First-principles data

1. TiVCSi (space group R3m, no. 160): MACE-MPA-0 (machine-learned potential) enthalpy of formation -0.6 eV/atom
2. HfNi2Sb (space group P63/mmc), -1.5% biaxial strain in the (11-20) plane: MACE-MPA-0 (machine-learned potential) cell volume per atom 16 Å^3/atom
3. ScAlO3 perovskite: DFT-LDA calculated band gap Eg 4.6 eV
4. β-Si3N4 (space group P63/m), started as P63/m: GFN1-xTB (tight binding) bulk modulus K 199 GPa; vs expt.: bulk modulus = 220 GPa (β, ceramic, isotropic polycrystal)
5. Gd4Ni2Sn5 (space group C2/m, no. 12): PBE+U maximum local spin moment 6.950 Bohr magnetons
6. ordered GeS0.125Se0.875 (space group Cm, no. 8), +1.6% biaxial strain in the (001) plane: optB88-vdW calculated lowest direct bandgap 1.038 eV
7. ScInYGaN4 (space group P2/m, no. 10), -0.8% uniaxial strain along [100]: PET-MAD-S 1.6 (machine-learned potential) cell volume per atom 12 Å^3/atom
8. LaLuO3 (space group P3m1, no. 156), +0.75% uniaxial strain along [11-20]: DFT (PBE) elastic strain energy -0.066 meV atom⁻¹, stress along the uniaxial loading direction (positive for tension) -0.105 GPa
9. ordered In0.25Ga0.75Se (space group P3m1, no. 156), -0.75% uniaxial strain along [11-20]: PBE0@PBE calculated lowest direct bandgap 1.983 eV
10. NbWSe2Te2 (space group P3m1, no. 156), -3% biaxial strain in the (0001) plane, other dimensions held: PBE+D3(BJ) calculated band gap Eg 0.0 eV
11. AlBN2 (space group P3m1, no. 156), at 4 GPa: DFT (PBE) hole effective mass (harmonic mean over directions) 0.833 m_0
12. C2Si3O10 (space group C2, no. 5): MACE-MPA-0 (machine-learned potential) shear modulus (VRH average) 26.01 GPa, Hill-averaged Young's modulus 60.32 GPa, Poisson's ratio νH in the Hill approximation 0.160, longitudinal sound speed in the polycrystalline material 5.816 km s⁻¹, shear sound speed (polycrystalline) 3.701 km s⁻¹, Debye temperature derived from elastic moduli 484.4 K